DFT results

SiI_ads + H_ads -> HI_ads + Si_ads on NbSi$_{2}$(10$\bar{1}$2) (Si-terminated) / RPBE//rev-vdW-DF2 (remark: a pose with a barely broken bond is lower; the saddle is mainly another motion than the bond's breaking) / activation barrier from reactants adsorbed at infinite separation: 1.98 eV
amorphous In-Zn-O with In:Zn = 1:5, In atom (neighbours O at 2.07, 2.07, 2.15 and 2.19 Å; H at 2.00 Å; nearest metal Zn at 3.03 Å; 2.0 Å from the defect) at an O vacancy holding one H (charge 0; as H on metal; the missing O was bonded to 2 In and 1 Zn; nearest metals In at 2.3 Å, Zn at 2.5 Å, Zn at 2.6 Å, In at 2.7 Å and In at 2.8 Å) / LAK on r2SCAN geometries (remark: not checked against measurements; a learned potential made the glass; the structure isn't a minimum in HSE06; the isotropic part lacks core polarization; this form is never the stable one in HSE06) / ¹¹⁵In isotropic hyperfine coupling constant: 43.0 MHz / principal hyperfine parameter A$_{ii}$ of ¹¹⁵In (smallest in magnitude): 36.9 MHz / ¹¹⁵In A-tensor principal value (middle by absolute value): 37.4 MHz / largest-magnitude eigenvalue of the In-115 hyperfine matrix: 54.9 MHz
gas-phase reaction Mo(NtBu)2(NMe2)2 + HF → Mo(NtBu)2F(NMe2) + HNMe2 / transition-state theory on ωB97M(2)//PBE0-D3(BJ) (remark: not checked against measurements; the reactants first form a complex; the barrier from the reactants' complex may be much higher) / log10 of the rate per molecule in s⁻¹ at a co-reactant partial pressure of 100 Pa and 200 °C: 5.0 / log10 of the rate per molecule in s⁻¹ at a co-reactant partial pressure of 100 Pa and 300 °C: 4.5 / log10 of the rate per molecule in s⁻¹ at a co-reactant partial pressure of 100 Pa and 400 °C: 4.2
non-crystalline InGaZnO$_{4}$, O atom (bonded to 1 In, 1 Ga and 2 Zn; 3.44 Å from the defect) at an O vacancy holding one H (charge -1; as H on metal; the missing O was bonded to 1 In, 1 Ga and 1 Zn; nearest metals Ga at 1.8 Å, Zn at 2.1 Å, In at 2.6 Å, Zn at 2.7 Å and Zn at 3.3 Å) / LAK on r2SCAN geometries (remark: such values missed their lab check; a learned potential made the glass; it may ionize in a larger cell; metals trap two of the electrons, and in HSE06 such forms are almost never as stable as charge +1; includes a lasting rearrangement of the glass) / C_Q(¹⁷O): -1.06 MHz
gaseous ZrCpCl, name: chloro(cyclopentadienyl)zirconium / ωB97M-V//ωB97X-D3(BJ) (remark: the singlet is spin-contaminated, so the true gap is probably about twice this) / singlet–triplet electronic energy gap (E$_{S}$ − E$_{T}$): 0.10 eV
amorphous Ga-Zn-O with Ga:Zn = 2:1, O atom (bonded to 3 Ga; 3.06 Å from the defect) at an O vacancy holding two H (charge +2; as one H on metal and a hydroxyl; the missing O was bonded to 3 Ga; nearest metals Ga at 1.6 Å, Ga at 2.0 Å, Ga at 2.3 Å, Zn at 3.1 Å and Ga at 3.2 Å) / HSE06 on r2SCAN geometries (remark: such values missed their lab check; a learned potential made the glass) / C_Q(¹⁷O): 6.74 MHz
SiOCH model surface of methylated a-SiO$_{2}$ (2.8 Si-CH$_{3}$/nm², 1.4 OH/nm²), reaction OH* + PhPO3H2 → C6H6O3P* + H2O (PhPO3H2 = phenylphosphonic acid), 1.45 nm² supercell, gas pressure 10 Pa / transition-state theory on HSE06-D3(BJ)//r2SCAN+rVV10 (remark: r2SCAN+rVV10 missed its lab check on sticking probabilities; one patch of a glass that a learned potential made; the slab may have a lower form) / log10 of the site-normalized net reaction rate in s⁻¹ at 150 °C, with competing channels neglected: -10.1 / log10 of the site-normalized net reaction rate in s⁻¹ at 250 °C, with competing channels neglected: -6.7 / log10 of the site-normalized net reaction rate in s⁻¹ at 350 °C, with competing channels neglected: -5.9 / log10 of the site-normalized net reaction rate in s⁻¹ at 450 °C, with competing channels neglected: -5.3
beta-trisilicon tetranitride, Nb incorporated on the Si sublattice, overall spin moment 0 μB when the defect charge is +1, 1 μB when it is 0 / DD-r2SCAN (remark: such values missed their lab check) / vertical optical emission energy, conduction band to defect, charge +1 before capture: 3.21 eV / optical ionization energy (vertical) for electron detrapping from charge 0: 4.70 eV / classical (Franck-Condon) emission energy for radiative hole capture at charge 0: 2.25 eV / vertical optical ionization energy, hole to the valence band, initial charge state +1: 3.75 eV
m-phase HfO$_{2}$(001) contacted on both sides by TaN(001), N atom (bonded to 4 Ta at 2.06 to 2.20 Å; in the electrode's outer plane) in a stack / LAK ΔSCF on r2SCAN geometries (remark: atoms' shifts narrowly missed their lab check; one small model of the interface; the stack has a lower, rebuilt form) / BE(N 1s) from the Fermi level after calibration against a single measured line: 397.05 eV / N 1s core-level shift relative to the mean binding energy inside the electrode: -0.59 eV
an O vacancy near the interface of amorphous HfO2 on amorphous SiO2, 1.2 Å into the amorphous HfO2 from interface 1, total charge +2, reaction: H in the O vacancy + H on a nearby anion → the vacancy + H2 / DFT (r2SCAN) (remark: one path at one site in one model; an end point may not be fully relaxed; may include a change elsewhere in the stack; the path dips below its start; the reactants have a lower arrangement; not checked against measurements) / barrier for the forward reaction: 0.63 eV / energy difference between final and initial states, E$_{f}$ − E$_{i}$: -0.21 eV
amorphous Al2O3 with 7.2 OH per nm², bis(ethylbenzene)molybdenum adsorbed on a full inhibitor layer of acetylacetone (enol) (bound by Hacac + OH* → C5H7O2* + H2O; 3.6 per nm²), 1.11 nm² cell / transition-state theory on r2SCAN+rVV10 (remark: not checked against measurements; crowded by its periodic images; one patch of a glass that a learned potential made; the slab has a lower form; with estimated vibrations) / Arrhenius activation energy for molecular desorption (250 °C): 0.71 eV / log₁₀ of the Arrhenius prefactor for desorption of the intact molecule, in s⁻¹, at 250 °C: 18.4 / log10[k$_{des}$,mol (s⁻¹)] at 150 °C: 10.0 / log10[k$_{des}$,mol (s⁻¹)] at 250 °C: 11.6 / log10[k$_{des}$,mol (s⁻¹)] at 350 °C: 12.7
asymmetric 51.7° grain boundary (6 -8 5)/(2 0 -1) (Σ25) in fcc Ir / PBEsol + Landauer transport (remark: the same calculation in r2SCAN missed its lab check) / specific resistance (resistance × area): 0.597 fΩ m² / 1 − T̄ for electrons incident from the (6 $\bar{8}$ 5) grain (T̄ = mean transmission probability): 53.2 % / 1 − T̄ for electrons incident from the (2 0 $\bar{1}$) grain (T̄ = mean transmission probability): 55.8 % / Landauer conductance per unit area: 0.9130 ×10¹⁵ S/m²
GeSi$_{3}$ in No. 115, Au incorporated on the Ge sublattice, chemically ordered alloy / DD-RSH-CAM (remark: this method missed its lab check) / most positive stable charge: 1 e / minimum stable charge q$_{min}$: -1 e
gaseous V(O)Me2, name: dimethyloxovanadium / ωB97X-D3(BJ) / Hirshfeld charge on V: 0.60 e / Hirshfeld charge on O: -0.33 e / Hirshfeld group charge of each methyl ligand: -0.14 e / Hirshfeld spin population ρ$_{spin}$(V): 1.06 / Hirshfeld spin population ρ$_{spin}$(O): -0.06 / Hirshfeld N$_{α}$ − N$_{β}$ for each methyl ligand: 0
gaseous WCl5(NHMe)⁻, doublet, anion of: pentachloro(methylamido)tungsten / ωB97X-D3(BJ) / Hirshfeld charge on W: 0.46 e / least positive Hirshfeld charge at a single Cl center: -0.34 e / highest Hirshfeld charge on any Cl atom: -0.24 e / Hirshfeld charge on the methylamido ligand: -0.12 e / Hirshfeld spin population ρ$_{spin}$(W): 0.81 / minimum Hirshfeld spin population on any Cl atom: 0.01
4H-carborundum, Se incorporated on the C sublattice, 4H, hexagonal carbon site, neutral charge state, defect density 1e20 cm⁻³ / PBEsol (partly with r2SCAN force constants) + T-matrix and Boltzmann transport (remark: the same calculation in r2SCAN missed its lab check; from a small supercell, whose images affect the defect strongly) / average inverse relaxation time for phonon-defect scattering at 2 THz: 0.87 ns⁻¹ / average inverse relaxation time for phonon-defect scattering at 3 THz: 7.9 ns⁻¹ / average inverse relaxation time for phonon-defect scattering at 4 THz: 110 ns⁻¹ / average inverse relaxation time for phonon-defect scattering at 6 THz: 140 ns⁻¹ / average inverse relaxation time for phonon-defect scattering at 8 THz: 110 ns⁻¹ / average inverse relaxation time for phonon-defect scattering at 12 THz: 110 ns⁻¹